DFT results

Crystal; Space group; System; Method; Remark; Result
NiCu2; #65; -; AM05; -; electronic density of states near the Fermi level (within about 0.2 eV) 0.713 states/eV per atom
TiTaNbMo6; #149; -; SCAN; -; electronic density of states near the Fermi level (within about 0.2 eV) 0.678 states/eV per atom
Cu3BiSe4; P-43m; on the lattice of Cu3BiS4; DFT-PBEsol; -; electronic density of states near the Fermi level (within about 0.2 eV) 0.386 states/eV per atom
UCuBi2; #129; -; AM05; not the ground state; "electronic density of states near the Fermi level (within about 0.2 eV) 2.459 states/eV per atom; spin polarisation in the vicinity of the Fermi level 87.20 %; highest spin magnetic moment among all atomic sites 2.279 Bohr magnetons"
Zn4Sb2S; #139; -; DFT-HSE06; -; electronic density of states near the Fermi level (within about 0.2 eV) 0.295 states/eV per atom
Ga3AlPSb3; R3m; +1% biaxial strain in the (0001) plane; DFT-PBEsol; -; "electronic density of states near the Fermi level (within about 0.2 eV) 0.049 states/eV per atom; strain energy Es 1.876 meV atom⁻¹; average of the two in-plane principal stresses (tension taken as positive) 1.179 GPa"
WCo3Si5; #119; -; DFT-HSE06; -; electronic density of states near the Fermi level (within about 0.2 eV) 0.174 states/eV per atom
La4NiPt3Sn2; Cm; -1% biaxial strain in the (010) plane; r²SCAN+rVV10; -; electronic density of states near the Fermi level (within about 0.2 eV) 0.677 states/eV per atom
Ta4PdCu; P4/mmm; -; BLYP; doubtful; electronic density of states near the Fermi level (within about 0.2 eV) 0.994 states/eV per atom
RaN2; #15; -0.75% biaxial strain parallel to (010); DFT-HSE06; -; electronic density of states near the Fermi level (within about 0.2 eV) 0.316 states/eV per atom
C11b niobium disilicide; -; -; DFT-HSE06; -; "electronic density of states near the Fermi level (within about 0.2 eV) 0.237 states/eV per atom; average vF 8.796 10⁵ m/s"
Sc5Pt4Hg; #123; -; MS-PBEl; -; electronic density of states near the Fermi level (within about 0.2 eV) 0.544 states/eV per atom
Ba3Mg3In2Ga; P-62m; +3% biaxial strain in the (11-20) plane; HSE03; -; "electronic density of states near the Fermi level (within about 0.2 eV) 0.824 states/eV per atom; average of the two in-plane principal stresses (tension taken as positive) 1.199 GPa"
Fe2CrMn; #225; -; DFT-r2SCAN; doubtful; "electronic density of states near the Fermi level (within about 0.2 eV) 0.976 states/eV per atom; average vF 2.637 10⁵ m/s; spin polarisation in the vicinity of the Fermi level 2.02 %; isotropic shear modulus μ (Hill approximation) 33.76 GPa; VRH Young's modulus 90.62 GPa; single-crystal elastic constant C11 116.1 GPa"
CaPdAuGa2; I-4m2; at 2.5 GPa; HSE03; -; electronic density of states near the Fermi level (within about 0.2 eV) 0.382 states/eV per atom
Y2Cr2C3; #12; +2% biaxial strain parallel to (001); DFT (LDA); -; electronic density of states near the Fermi level (within about 0.2 eV) 0.686 states/eV per atom
Li3BiTe4; #139; -; vdW-DF3-opt1; -; electronic density of states near the Fermi level (within about 0.2 eV) 0.930 states/eV per atom
BiTiO3; #167; -; LAK; -; electronic density of states near the Fermi level (within about 0.2 eV) 0.378 states/eV per atom
Fe7Ge; #139; -; DFT-PBEsol; -; "electronic density of states near the Fermi level (within about 0.2 eV) 1.003 states/eV per atom; spin polarisation in the vicinity of the Fermi level 2.13 %; highest spin magnetic moment among all atomic sites 2.339 Bohr magnetons"
BaAg2ZnSi; #44; -; DFT-r2SCAN; -; electronic density of states near the Fermi level (within about 0.2 eV) 0.303 states/eV per atom
Sc4As2SbSe; #10; -; DFT (LDA); -; electronic density of states near the Fermi level (within about 0.2 eV) 0.317 states/eV per atom
Rh2Zn3Pt3; #21; -; DFT-r2SCAN; -; electronic density of states near the Fermi level (within about 0.2 eV) 0.782 states/eV per atom
Co2Pt4AuPd; #99; -; DFT-HSE06; -; "electronic density of states near the Fermi level (within about 0.2 eV) 0.441 states/eV per atom; spin polarisation in the vicinity of the Fermi level -16.93 %; highest spin magnetic moment among all atomic sites 2.416 Bohr magnetons"
Ti6CdSn; #25; constrained to the Ti6InSn lattice; vdW-DF-C09; -; electronic density of states near the Fermi level (within about 0.2 eV) 0.980 states/eV per atom
LaTi2B2; #139; -; DFT (LDA); -; electronic density of states near the Fermi level (within about 0.2 eV) 0.797 states/eV per atom
TiFe5; #216; -; vdW-DF-cx+SOC; doubtful; "electronic density of states near the Fermi level (within about 0.2 eV) 0.959 states/eV per atom; highest spin magnetic moment among all atomic sites 2.864 Bohr magnetons; largest magnitude of the atomic orbital moment μL 0.067 Bohr magnetons"
AlB2; P6/mmm; -; DFT-HSE06; -; electronic density of states near the Fermi level (within about 0.2 eV) 0.106 states/eV per atom
La3Pb4; Immm; -; DFT-HSE06; -; electronic density of states near the Fermi level (within about 0.2 eV) 0.499 states/eV per atom
Eu2Pd2Ag; C2/c; -; DFT-r2SCAN; -; "electronic density of states near the Fermi level (within about 0.2 eV) 1.558 states/eV per atom; spin polarisation in the vicinity of the Fermi level 83.69 %; isotropic shear modulus μ (Hill approximation) 22.21 GPa; VRH Young's modulus 59.70 GPa; highest spin magnetic moment among all atomic sites 6.874 Bohr magnetons; Poisson's ratio (Voigt–Reuss–Hill average) 0.344"
Ta6Mo; #139; 1.5 GPa; DFT-PBEsol; -; electronic density of states near the Fermi level (within about 0.2 eV) 1.151 states/eV per atom
Zr4AuAsO2; #187; -; TASK; -; electronic density of states near the Fermi level (within about 0.2 eV) 0.424 states/eV per atom
NbMn2Ga; Fm-3m; on the lattice of MoMn2Ga; AM05; -; "electronic density of states near the Fermi level (within about 0.2 eV) 0.737 states/eV per atom; average vF 2.346 10⁵ m/s; spin polarisation in the vicinity of the Fermi level -88.43 %; highest spin magnetic moment among all atomic sites 1.106 Bohr magnetons"